Calculated properties

1. hexagonal Ni₂Ge (dinickel germanide) (space group P6₃/mmc), pressurized to 10 GPa: DFT (PBEsol) density of states within about 0.2 eV of the Fermi level 0.574 states/eV per atom
2. orthorhombic Fe₃Ni₃Si₂ (space group Pmmm): DFT (r2SCAN) density of states within about 0.2 eV of the Fermi level 0.631 states/eV per atom, spin polarisation near the Fermi level -15.22 %, largest spin moment on one atom 2.588 μB
3. orthorhombic Ta₂Nb₃C₂N₃ (space group Amm2), biaxial ε_∥ = +1%, (001) plane: DFT (PBE) density of states within about 0.2 eV of the Fermi level 0.508 states/eV per atom, energy relative to the unstrained cell 4.405 meV/atom, mean in-plane stress, positive in tension 6.607 GPa
4. tetragonal Mn₂NiGaN (space group P4/mmm), [001]–[100] shear strain: +5.4%: DFT (PBEsol) density of states within about 0.2 eV of the Fermi level 0.549 states/eV per atom, spin polarisation near the Fermi level -1.20 %, largest spin moment on one atom 1.614 μB, energy relative to the unstrained cell 6.384 meV/atom, shear stress 3.742 GPa
5. orthorhombic BaTaNb₂O₆ (space group Amm2): DFT (PBE) density of states within about 0.2 eV of the Fermi level 0.320 states/eV per atom
6. orthorhombic TaTi₃Si₂Ge₂ (space group Pmmm), uniaxially strained by +3% along [010]: DFT (r2SCAN) density of states within about 0.2 eV of the Fermi level 0.535 states/eV per atom, energy relative to the unstrained cell 5.218 meV/atom, uniaxial stress, positive in tension 3.674 GPa
7. WC-type molybdenum phosphide, biaxial ε_∥ = -2.25%, (0001) plane: DFT-LDA density of states within about 0.2 eV of the Fermi level 0.341 states/eV per atom, mean Fermi velocity 6.957 10⁵ m/s, energy relative to the unstrained cell 18.93 meV/atom, mean in-plane stress, positive in tension -9.723 GPa
8. orthorhombic Au₂GaAl₃ (space group Pmmm), pressurized to 9 GPa: PW91 density of states within about 0.2 eV of the Fermi level 0.371 states/eV per atom
9. trigonal GaTaCSi (space group P3m1), pressurized to 1.5 GPa: PBE+rVV10L density of states within about 0.2 eV of the Fermi level 0.414 states/eV per atom
10. hcp iron: TPSS density of states within about 0.2 eV of the Fermi level 1.138 states/eV per atom, mean Fermi velocity 3.914 10⁵ m/s
11. orthorhombic ScNbMo₂Fe₂ (space group Imm2), uniaxially strained by +1% along [010], zero transverse strain: TPSS density of states within about 0.2 eV of the Fermi level 0.991 states/eV per atom
12. FeSe (space group Fm-3m): DFT-LDA (remark: not the ground state) density of states within about 0.2 eV of the Fermi level 1.856 states/eV per atom, mean Fermi velocity 2.489 10⁵ m/s, spin polarisation near the Fermi level -74.11 %, largest spin moment on one atom 2.788 μB
13. monoclinic Bi₂FeAlO₆ (space group C2/m), pressurized to 4 GPa: DFT (PBEsol) density of states within about 0.2 eV of the Fermi level 0.281 states/eV per atom, spin polarisation near the Fermi level -59.48 %
14. monoclinic TaNb₄N₅ (space group Cm): DFT (r2SCAN) density of states within about 0.2 eV of the Fermi level 0.066 states/eV per atom
15. tetragonal LaIrGe₃ (space group I4mm), cell parameters taken from LaIrSi₃: DFT (r2SCAN) density of states within about 0.2 eV of the Fermi level 0.265 states/eV per atom
16. monoclinic Al₅Co₂MnPtAu (space group Pm), cell parameters taken from Al₅Co₂MnPtNi: TPSS density of states within about 0.2 eV of the Fermi level 0.448 states/eV per atom, spin polarisation near the Fermi level -1.48 %, largest spin moment on one atom 0.978 μB
17. trigonal Ti₂S₃Se (space group P3m1): PBE+D3(BJ) density of states within about 0.2 eV of the Fermi level 0.224 states/eV per atom
18. vanadium aluminum carbide MAX phase, biaxial ε_∥ = +2%, (0001) plane: SCAN density of states within about 0.2 eV of the Fermi level 0.567 states/eV per atom
19. monoclinic SiC (silicon carbide) (space group Cm): DFT (PBEsol) density of states within about 0.2 eV of the Fermi level 0.114 states/eV per atom
20. orthorhombic TiNbGe₂Si₂ (space group F222): DFT (PBEsol) density of states within about 0.2 eV of the Fermi level 0.275 states/eV per atom
21. Pd2CuAl (space group P-6m2), at 4 GPa: DFT (r2SCAN) density of states within about 0.2 eV of the Fermi level 0.459 states/eV per atom
22. B33 CuZr: revPBE density of states within about 0.2 eV of the Fermi level 1.004 states/eV per atom, energy relative to the Cm structure 5.88 meV/atom
23. monoclinic Ni₃AuCu₂Sn₂ (space group Pm), biaxial ε_∥ = +1.2%, (001) plane: DFT (PBEsol) density of states within about 0.2 eV of the Fermi level 0.533 states/eV per atom, energy relative to the unstrained cell 2.379 meV/atom, mean in-plane stress, positive in tension 2.329 GPa
24. Ni3Ag3Sn2 (space group Pm), +1% biaxial strain in the (001) plane: DFT (PBEsol) density of states within about 0.2 eV of the Fermi level 0.524 states/eV per atom, energy relative to the unstrained cell 1.825 meV/atom, mean in-plane stress, positive in tension 1.978 GPa
25. MgSnGe2Sb4 (space group Cm), +3% uniaxial strain along [010]: DFT-LDA density of states within about 0.2 eV of the Fermi level 0.410 states/eV per atom, uniaxial stress, positive in tension 2.369 GPa
26. Cu2NiSn (space group F-43m): DFT (PBEsol) density of states within about 0.2 eV of the Fermi level 0.395 states/eV per atom, mean Fermi velocity 8.266 10⁵ m/s
27. orthorhombic Ag₃Sb (space group Pmmn), biaxial ε_∥ = +2%, (010) plane: WC density of states within about 0.2 eV of the Fermi level 0.249 states/eV per atom
28. orthorhombic Ta₂VSi₆ (space group C222): DFT (PBEsol) density of states within about 0.2 eV of the Fermi level 0.395 states/eV per atom
29. monoclinic TaPt₂Se₄Te₂ (space group C2/m): DFT (PBE) density of states within about 0.2 eV of the Fermi level 0.681 states/eV per atom
30. ReSSe, ultrathin sheet: DFT (PBE) density of states within about 0.2 eV of the Fermi level 0.555 states/eV per atom
31. rhombohedral Fe₂CoNi (space group R3m): DFT (PBE) density of states within about 0.2 eV of the Fermi level 1.151 states/eV per atom, mean Fermi velocity 2.344 10⁵ m/s, spin polarisation near the Fermi level -67.39 %, largest spin moment on one atom 2.535 μB
32. trigonal VMoC (space group P3m1), biaxial ε_∥ = -1%, (112̄0) plane: DFT (PBE) density of states within about 0.2 eV of the Fermi level 0.479 states/eV per atom, mean Fermi velocity 4.629 10⁵ m/s, energy relative to the unstrained cell 4.166 meV/atom, mean in-plane stress, positive in tension -5.651 GPa